Simulation summary

compound  symmetry  system  theory  remark  result
SiO2 on Si0.75Ge0.25(001) pseudomorphic to Si  -  Si atom (bonded to 1 O at 1.67 Å, 1 Si at 2.28 Å and 1 Ge at 2.38 Å; 3.5 Å from the defect's centre; 0.5 Å into the amorphous SiO2 from the interface) at an O vacancy with added F (charge 0; spin moment 1 μB; 3.8 Å into the amorphous SiO2 from the interface) in a stack  HSE06  one small model of the interface; the alloy is an ordered stand-in  silicon partial atomic charge (IAO scheme, ground state) 0.53 e
amorphous InGaZnO4 of low density (5.53 g/cm³)  -  O atom (bonded to 3 In at 2.03 to 2.19 Å), defect-free, quenched sample 4  r²SCAN  such values missed their lab check; a learned potential made the glass  C_Q (e²qQ/h) of ¹⁷O -2.83 MHz; asymmetry parameter of the nuclear quadrupole interaction 0.46
the gas-phase ion-pair formation e⁻ + Hf(NCO)2 → Hf(NCO)⁺ + NCO⁻ + e⁻  -  -  PBE0-D3(BJ)//ωB97X-D3(BJ)  not checked against measurements  0 K thermochemical threshold energy 8.61 eV
β-Si3N4(0001) with mixed OH/NH termination (6.0 and 6.0 groups per nm², respectively)  -  RuO4 adsorbed, 1.50 nm² supercell  r2SCAN+rVV10  the slab has a lower form  closest Ru···O contact, Ru of the molecule to O of the surface 3.20 Å; Bader net charge of the adsorbate -0.02 e
tetragonal P42/nmc phase of HfO2 in which aluminum replaces 12.5% of the cations, filling consecutive cation planes normal to the polar phase's b axis one at a time, and 3.12% of the oxygen atoms are removed for charge balance  -  Hf28Al4O62 supercell, zero stress  LDA  the same calculation in r2SCAN+rVV10 missed its lab check  energy above the polar orthorhombic phase (Pca2_1) -16.1 meV per formula unit
gaseous Al(CH3CH(CH2)CH3)2Cl  -  partial pressure 10 Pa in 100 Pa of N2  unimolecular rate theory on ωB97M(2)//PBE0-D3(BJ)  the same calculation in ωB97M-V missed its lab check on main-group rates  log10 of the total first-order rate constant for one-step unimolecular decomposition, in s⁻¹, at 100 °C -4.0; log10 of the total first-order rate constant for one-step unimolecular decomposition, in s⁻¹, at 200 °C -0.4; log10 of the total first-order rate constant for one-step unimolecular decomposition, in s⁻¹, at 300 °C 2.0; log10 of the total first-order rate constant for one-step unimolecular decomposition, in s⁻¹, at 400 °C 3.6; decomposition temperature at a total one-step unimolecular rate of 0.01 s⁻¹ 150 °C
Ru(0001) slab, initially bare, with O surface coverage of 5.3 atoms per square nanometre  -  0.76 nm² surface cell  r2SCAN+rVV10  this method missed its lab check on level shifts  electron work function 5.51 eV; work-function difference, modified minus unmodified surface 0.44 eV
gaseous RuF(CO)3  -  name: tricarbonylfluororuthenium  ωB97M-V without VV10//ωB97X-D3(BJ)  not checked against measurements  electronic contribution to the mean static polarizability 12.0 Å^3
amorphous InGaZnO_x (In/Ga/Zn molar ratio 4/2/3)  -  Ga atom (neighbours O at 1.81, 1.84 and 1.85 Å; H at 1.63 Å; nearest metal Zn at 2.79 Å; 1.63 Å from the defect) at an O vacancy holding one H (charge +1; as H on metal; the missing O was bonded to 1 In, 1 Ga and 1 Zn; nearest metals Ga at 1.8 Å, In at 2.1 Å, Zn at 2.4 Å, In at 3.2 Å and Zn at 3.3 Å)  r2SCAN ΔSCF  not checked against measurements; a learned potential made the glass; without the cell's charged background, about 0.2 eV higher per unit of positive charge  Ga 2p XPS binding energy shift vs. the mean over Ga atoms in the defect-free film 0.54 eV
bare TiN(100)  -  reaction Hf(NMe2)4 → C8H23HfN4* + H* (by C-H scission, on the surface's metal atoms; Hf(NMe2)4 = tetrakis(dimethylamido)hafnium) at a full inhibitor layer of butanethiol (bound by BuSH → C4H9S* + ½ H2; 5.6 per nm²), 1.78 nm² cell, gas at 10 Pa  transition-state theory on r2SCAN+rVV10  not checked against measurements; from a constrained structure, not a true saddle; the inhibitors move aside, over an unknown barrier; the reference layer relaxed to a lower form; with estimated vibrations  log10 of the reaction probability per surface collision at 250 °C -58.7
clean Cu(111) surface  -  inhibitor layer of chlorotrimethylsilane (bound by SiMe3Cl → SiC3H9* + Cl*), 1.48 nm² supercell  r2SCAN+rVV10  this method missed its lab check on layers' densities and losses; this layer may not form  saturated surface coverage, with filling stopped when sites run out or the energy gain per further molecule is more than 0.5 eV below that of the first 2.0 molecules per nm²
the gas-phase dissociative ionization e⁻ + FeH(CO) → FeH⁺ + CO + 2 e⁻  -  -  B2GP-PLYP-D3(BJ)//ωB97X-D3(BJ)  not checked against measurements; spin-contaminated  0 K thermochemical threshold energy 9.14 eV
the gas-phase ion-pair formation e⁻ + Hnacnac → CH3NHC(CH2)CHC(CH3)NCH3⁺ (rearranged) + H⁻ + e⁻  -  parent molecule: N,N'-dimethyl-2,4-pentanediimine (enamine)  B2GP-PLYP-D3(BJ)//ωB97X-D3(BJ)  not checked against measurements  0 K thermochemical threshold energy 9.85 eV
gaseous BH2(NEt2)  -  -  PBE0-D3(BJ)  -  d(B-H), centre to ligand 1.198 Å; d(B-N), centre to ligand 1.384 Å; intrinsic atomic orbital partial charge on the central boron -0.05 e; net Bader charge on the B center 1.97 e
cubic nickel  Fm-3m, no. 225  adsorbed atomic S on the (111) surface, unreconstructed, with the A step (close-packed, with a square microfacet), on the vicinal (557) surface with terraces 12.0 Å wide, one S per 7.3 Å of step, with S at the step, bonded to 2 Ni of the step's foot, 2 Ni of the step's edge and 1 Ni of the terrace  RPBE on rescaled PBEsol geometries  not checked against measurements  relative energy ΔE with respect to the most favorable terrace site -0.36 eV
AlN  P63mc  ordered alloy with Ga on 1 of 6 Al sites, wurtzite structure, neutral Al5GaN6 cell of symmetry P31m, in tension along [0001], other stresses relaxed  r²SCAN  -  energy relative to the unstrained structure at 15% tensile strain 238.7 meV/atom; energy relative to the unstrained structure at 16.2% tensile strain 271.6 meV/atom; energy relative to the unstrained structure at 17.5% tensile strain 259.4 meV/atom
Si2H6 adsorbed on bare cubic TaN(100), distorted  -  coverage 0.65 per nm², intact  r2SCAN+rVV10  distant slab atoms move, so it may depend on the cell's size; the thin slab distorts; the surface is metastable, as it has a lower form; at best metastable, as a reacted form is lower in r2SCAN+rVV10  deformation energy of the surface 0.44 eV; adsorbate deformation energy 3.22 eV; interaction energy between the deformed adsorbate and the deformed surface -5.17 eV; nonlocal dispersion contribution to the adsorption energy -0.43 eV
gaseous RuS⁺  -  sextet, cation of: ruthenium monosulfide  ωB97M-V//ωB97X-D3(BJ)  a ground state's spin is unsure  electronic spin-state splitting E_quartet − E_sextet 0.08 eV
wurtzite AlN with Mg on 16.7% of the cation sites and Hf on 16.7% of the cation sites  -  (0001) film at -2% biaxial strain, one quasi-random Al32Mg8Hf8N48 cell  r2SCAN+rVV10  not checked against measurements  cell length a 3.171 Å; c 5.130 Å
[MoO2(C2H3O3)(OH)(H2O)] dissolved in water  -  octahedral, singlet, ligand bound by 1 alcohol OH and 1 carboxyl O, protonated at coordinated alcohol O; ligand, in any protonation state: glycolate  ωB97M-V/SMD//B3LYP-D4 with 12 explicit outer waters  -  net intrinsic atomic orbital charge of the outer-sphere water molecules 0.17 e
dissociative ionization of gas-phase AlH3(AsH3) by electron impact to give AlH2(AsH3)⁺ + H + 2e⁻  -  -  PBE0-D3(BJ)//ωB97X-D3(BJ)  not checked against measurements  0 K thermochemical threshold energy 9.42 eV
cobalt adatom on molybdenum (110)  -  -  transition-state theory on r2SCAN+rVV10  this method missed its lab check on barriers; functionals disagree on its spin  adatom hop rate per path along the easy diffusion direction at 25 °C 750000 s⁻¹; adatom hop rate per path along the easy diffusion direction at 100 °C 1.5e+07 s⁻¹; adatom hop rate per path along the easy diffusion direction at 250 °C 4.8e+08 s⁻¹; adatom hop rate per path along the easy diffusion direction at 400 °C 3.2e+09 s⁻¹
a Ge dangling bond (backed by two Ge and one O) near the interface of Al2O3 on Ge(001)  -  0.2 Å into the Ge from interface 2, the lower (001) face of Ge against Al2O3  HSE06  one site in one model  net spin polarization N↑ − N↓ in charge state +1 0.00 Bohr magnetons; shortest bond length of the Ge atom, to O, charge state +1 1.805 Å; intrinsic atomic orbital (IAO) partial charge of Ge in charge state +1 0.91 e
gas-phase ligand exchange Cu(P(CH3)3)(acac) + AlH3 → CuH(P(CH3)3) + AlH2(acac)  -  acac: acetylacetonate  transition-state theory with Eckart tunneling on ωB97M-V//ωB97X-D3(BJ)  not checked against measurements; in ωB97M-V at 300 °C it's limited by collisions, so only an upper bound; overstated, as the saddle lies below the reactants  log₁₀ reaction probability per collision (100 °C, high-pressure limit) 0.0; log₁₀ reaction probability per collision (200 °C, high-pressure limit) 0.0; log₁₀ reaction probability per collision (300 °C, high-pressure limit) 0.0; log₁₀ reaction probability per collision (400 °C, high-pressure limit) 0.0
cleavage of the As(OH)–OH bond in gas-phase As(OH)2  -  -  ωB97M-V//ωB97X-D3(BJ)  not checked against measurements  bond cleavage energy at 0 K 3.54 eV
gallium mononitride  -  potassium in an interstitial position (K_i), at the energy minimum of the migration path  PBEsol  not checked against measurements  lowest principal value of the force dipole tensor at defect charge q = +1, Fermi level at the top of the valence band (positive when it dilates the crystal) 22.6 eV; P2 (principal elastic dipole components ordered P1 ≤ P2 ≤ P3, positive = expansive), q = +1, EF = E_VBM 24.3 eV; highest elastic dipole principal value for the defect with charge +1, Fermi level at the top of the valence band (expansion positive) 32.9 eV
amorphous InGaZnO_x (In/Ga/Zn molar ratio 3/1/2)  -  O atom (bonded to 1 In, 1 Ga and 1 Zn; 2.64 Å from the defect) at interstitial H (charge -1; as H on metal; nearest metals In at 1.7 Å, Ga at 1.9 Å, Zn at 2.9 Å, Ga at 3.0 Å and Ga at 3.2 Å)  r²SCAN  such values missed their lab check; a learned potential made the glass; usually not the lowest form at this charge; the sign means little, as η is near 1  C_Q (e²qQ/h) of ¹⁷O 3.21 MHz; asymmetry parameter of the nuclear quadrupole interaction 0.97
rutile TiO2 with 2 Al for Ti and 2 Ta for Ti in 8 formula units  -  lowest arrangement found, stress-free, space group Imma, the ideal rutile cell's axes a ≤ b  LDA  not checked against measurements  a-axis length 4.550 Å; b lattice parameter 4.550 Å; lattice constant c 2.931 Å; formula-unit volume 30.34 Å^3; maximum lattice angle deviation from 90° 0.1 °
H-terminated Si(001)-(2×1) with one subsurface C atom directly below the reaction site  -  reaction Si3H8(g) + H* → SiH3* + Si2H6(g) (exchange with a surface group; the molecule's Si atom gives one of its own H atoms to the leaving group, and takes the surface's) at a surface Si atom, 2.36 nm² surface cell  r2SCAN+rVV10  not checked against measurements  precursor-state adsorption energy before reaction (negative = bound) -0.42 eV; E_rxn (separated products vs. separated reactants) -0.18 eV; reaction energy from separated reactants to adsorbed products, before desorption -0.38 eV; energy required to desorb the gaseous product 0.20 eV
(Zn, H) co-doped anatase TiO2 (1 Zn_Ti + 2 H_i in 8 f.u.)  -  most stable arrangement identified, P1 cell fully relaxed at 0 GPa, ideal anatase axis convention with a ≤ b  r2SCAN+rVV10  this method missed its lab check; the cell is polar, so this may be a frozen ferroelectric's response  soft-mode frequency along the a axis 74 cm-1; soft-mode frequency along the b axis 77 cm-1; soft phonon frequency for polarization along c 294 cm-1; soft-mode dielectric strength normalised to the sum over all polar phonons (E ∥ a) 0.17; soft-mode fraction of the ionic dielectric constant along b 0.13; relative contribution of the soft mode to the lattice dielectric constant along c 0.46
a free-standing (112) film of 8 cation layers cut from tetragonal (P42/nmc) Hf0.5Zr0.5O2  -  indexed on a 3.6 × 3.6 × 5.2 Å cell, Hf and Zr in alternate planes, at -3% biaxial strain, bare  one-shot HSE06 on r2SCAN+rVV10 orbitals and geometries  not checked against measurements  energy of the equally strained parent crystal relative to the unstrained bulk monoclinic (P21/c) phase 184.3 meV per cation
gaseous GeF(NH2)  -  name: amidofluorogermanium  ωB97M-V//ωB97X-D3(BJ)  -  2S+1 (ground state) 1